{"compound": "Y2Pt4In3Si", "space_group": "P-4m2", "method": "r2SCAN meta-GGA", "principal EFG component Vzz at the Si site [×10²¹ V/m²]": -0.89}
{"compound": "tetragonal Y2AuGa", "space_group": "P4/mmm", "method": "r2SCAN meta-GGA", "principal EFG component Vzz at the Au site [×10²¹ V/m²]": 1.96, "ηQ(Au)": 0.00, "Au NQCC (absolute value) [MHz]": 25.9, "highest pure quadrupole resonance frequency of gold [MHz]": 12.9}
{"compound": "orthorhombic CaYAuTe3", "space_group": "Cmcm", "method": "r2SCAN+rVV10", "principal EFG component Vzz at the Au site [×10²¹ V/m²]": 7.86, "ηQ(Au)": 0.60, "Au NQCC (absolute value) [MHz]": 104, "highest pure quadrupole resonance frequency of gold [MHz]": 55.0}
{"compound": "hexagonal HgSe", "space_group": "P63/m", "method": "r2SCAN+rVV10", "principal EFG component Vzz at the Hg site [×10²¹ V/m²]": 49.1, "ηQ(Hg)": 0.26, "Hg NQCC (absolute value) [MHz]": 460, "highest pure quadrupole resonance frequency of mercury [MHz]": 232}
{"compound": "hexagonal SrIr3Ge2", "space_group": "P6/mmm", "method": "r2SCAN meta-GGA", "principal EFG component Vzz at the Ir site [×10²¹ V/m²]": 10.2, "ηQ(Ir)": 0.30}
{"compound": "tetragonal TiTaIrPt", "space_group": "I-4m2", "method": "r2SCAN meta-GGA", "principal EFG component Vzz at the Ta site [×10²¹ V/m²]": -2.06, "ηQ(Ta)": 0.07}
{"compound": "orthorhombic SrPtZn2", "space_group": "Pnma", "method": "r2SCAN meta-GGA", "principal EFG component Vzz at the Pt site [×10²¹ V/m²]": 31.9, "ηQ(Pt)": 0.23}
{"compound": "cubic Ca3Pt4Ga4", "space_group": "I-43m", "method": "r2SCAN meta-GGA", "principal EFG component Vzz at the Pt site [×10²¹ V/m²]": -2.98, "ηQ(Pt)": 0.00}